Calculated properties

Task: estimate the RPBE on rescaled r2SCAN geometries result for a suspended 0.57 nm diameter [110]-oriented nanowire of OsAl (Pm-3m) (8 atoms per unit cell, composition Al4Os4) (remark: not checked against measurements; partly reconstructed from the ideal cut).
Answer: energy ΔE above the bulk crystalline phase (T = 0 K) 1.408 eV/atom and surface excess energy based on nominal area at 0 K 2.33 J/m^2